CdSb-type ZnSb, (001)-oriented surface, 8.1 Å film
functional: r²SCAN
electron affinity (EA): 4.03 eV

Na2HCl (R-3m, No. 166), Te atom occupying a Cl lattice site (Te_Cl), under -0.8% of biaxial strain in the (0001) plane ({111} on the underlying cubic axes), 1 in 7
functional: GGA-PBEsol
total magnetization of the cell: 0.999 μ_B
maximum spin magnetic moment on a single atom: 0.404 μ_B

SnPtS4 (P2/m), sheet, 3 layers
functional: r2SCAN+rVV10
ionization potential (IP): 6.24 eV

BaSrPI (R3m, No. 160)
functional: GGA-PBEsol
a: 4.565 Å
unit-cell edge length c: 23.90 Å
ρ: 4.421 g/cm³
mean nearest-neighbor separation: 3.165 Å
minimum nearest-neighbour distance: 3.028 Å

YN (Fm-3m, No. 225), (001)-oriented surface, 7.2 Å film
functional: LDA
surface energy σ: 1.26 J/m^2

HfV3 (Cmmm, No. 65), (100)-oriented surface, 9.2 Å film
functional: GGA-PBE
electronic DOS in a window of about ±0.2 eV centered on the Fermi energy: 1.327 states/eV per atom

Ca4BiAs (I4mm, No. 107), Si atom occupying an As lattice site (Si_As), 1 in 5
functional: GGA-PBEsol
total magnetization of the cell: 1.003 μ_B
maximum spin magnetic moment on a single atom: 0.012 μ_B

diamond-cubic Ge (Fd-3m), (111) surface, 13.1 Å film, hydrogen-capped
functional: GGA-PBEsol
ionization potential (IP): 4.40 eV